Simulation summary

At the DFT (r2SCAN) level, ordered CdS0.5Te0.5 (R-3m, no. 166) (at a pressure of 2 GPa) shows a density of states within about 0.2 eV of the Fermi energy of 0.197 states/eV per atom and a Fermi velocity averaged over the Fermi surface of 4.790 10⁵ m/s.

According to DFT (PBEsol), PdAu (C2/m, no. 12) has a density of states within about 0.2 eV of the Fermi energy of 0.854 states/eV per atom and a Fermi velocity averaged over the Fermi surface of 3.542 10⁵ m/s.

According to DFT (PBEsol), Zr4GaSi (I422, no. 97) has a density of states within about 0.2 eV of the Fermi energy of 0.740 states/eV per atom, a G_Hill of 75.01 GPa, a VRH Young's modulus of 187.3 GPa, a C11 of 192.9 GPa, a C12 of 81.73 GPa and a C13 of 89.04 GPa.

According to DFT (PBEsol), CoNiSn4 (P4/mmm, no. 123) has a density of states within about 0.2 eV of the Fermi energy of 0.398 states/eV per atom, a G_Hill of 46.02 GPa, a VRH Young's modulus of 120.0 GPa, a C11 of 159.2 GPa, a C12 of 80.31 GPa and a C13 of 65.16 GPa.

At the MN12-L level, Nb2IrCo3 (R-3m, no. 166) shows a density of states within about 0.2 eV of the Fermi energy of 1.337 states/eV per atom.

According to rev-vdW-DF2, SrSn5 (P6/mmm, no. 191) has a density of states within about 0.2 eV of the Fermi energy of 0.469 states/eV per atom.

According to WC, Nb3Ta2Mo2 (R-3m, no. 166) has a density of states within about 0.2 eV of the Fermi energy of 0.955 states/eV per atom.

According to optB86b-vdW, TiMo4AlC2 (P-6m2, no. 187) (cell parameters taken from TiNb4AlC2) has a density of states within about 0.2 eV of the Fermi energy of 0.755 states/eV per atom.

At the vdW-DF level, MgSc2O (R-3m) shows a density of states within about 0.2 eV of the Fermi energy of 0.710 states/eV per atom and a Fermi velocity averaged over the Fermi surface of 2.574 10⁵ m/s.

At the SCAN level, Pb2HgSTe2 (P-3m1, no. 164) shows a density of states within about 0.2 eV of the Fermi energy of 0.146 states/eV per atom.

According to BLYP, Ru3PtAl4 (Pmmm) (on the lattice of Ru3NiAl4) has a density of states within about 0.2 eV of the Fermi energy of 0.481 states/eV per atom.

At the PBEsol+SOC level, TiAuZn (P4mm) shows a density of states within about 0.2 eV of the Fermi energy of 0.912 states/eV per atom, a highest spin magnetic moment among all atomic sites of 0.280 μ_B and a maximum absolute local orbital moment of 0.003 μ_B.

According to HSE12, BaPt2Zn2 (I4/mmm, no. 139) has a density of states within about 0.2 eV of the Fermi energy of 0.228 states/eV per atom.

According to DFT (r2SCAN), ZnN (F-43m, no. 216) (cell parameters taken from CoN) has a density of states within about 0.2 eV of the Fermi energy of 0.593 states/eV per atom and a Fermi velocity averaged over the Fermi surface of 5.584 10⁵ m/s.

According to WC, TaAgCu2 (P4/mmm, no. 123) has a density of states within about 0.2 eV of the Fermi energy of 0.657 states/eV per atom and a Fermi velocity averaged over the Fermi surface of 4.864 10⁵ m/s.

At the DFT-LDA level, NbRh2Hg (I4/mmm, no. 139) shows a density of states within about 0.2 eV of the Fermi energy of 0.422 states/eV per atom and a Fermi velocity averaged over the Fermi surface of 5.728 10⁵ m/s.

At the OFR2 level, BaAu3Si (R3m, no. 160) shows a density of states within about 0.2 eV of the Fermi energy of 0.307 states/eV per atom and a ΔE relative to I4mm of -12.51 meV per atom.

According to optB88-vdW, HfRuSn (F-43m, no. 216) has a density of states within about 0.2 eV of the Fermi energy of 1.471 states/eV per atom and a Fermi velocity averaged over the Fermi surface of 2.829 10⁵ m/s.

At the SCAN+rVV10 level, Be (beryllium) (P6_3/mmc, no. 194) shows a density of states within about 0.2 eV of the Fermi energy of 0.063 states/eV per atom, a Drude ħω_p (rms average over x, y and z) of 5.759 eV, a bare in-plane plasma frequency ωp,ab of 6.079 eV, a c-axis unscreened plasma energy of 5.058 eV, a ρ × λ (directional average) of 19.68 10⁻¹⁶ Ω m² and an in-plane ρ0 × λ (⊥ c) of 18.22 10⁻¹⁶ Ω m².

According to GAM, ordered W0.25Mo0.75 (Cmmm, no. 65) has a density of states within about 0.2 eV of the Fermi energy of 0.542 states/eV per atom, a Fermi velocity averaged over the Fermi surface of 6.820 10⁵ m/s, a Drude ħω_p (rms average over x, y and z) of 7.385 eV and a ρ × λ (directional average) of 7.487 10⁻¹⁶ Ω m².

According to revTPSS, IrCu3 (Pmm2, no. 25) has a density of states within about 0.2 eV of the Fermi energy of 0.679 states/eV per atom.

According to LAK, ordered CdS0.4Se0.4Te0.2 (R3m, no. 160) has a density of states within about 0.2 eV of the Fermi energy of 0.105 states/eV per atom.

According to DFT (PBEsol), Cu2SnS3 (dicopper tin trisulfide) (Imm2, no. 44) (under biaxial strain of +1% in the (001) plane) has a density of states within about 0.2 eV of the Fermi energy of 0.072 states/eV per atom, a strain energy of 0.995 meV per atom and an average in-plane normal stress (+ tensile, − compressive) of 0.810 GPa.

According to DFT (r2SCAN), AgCuAl6 (P4/mmm, no. 123) has a density of states within about 0.2 eV of the Fermi energy of 0.349 states/eV per atom.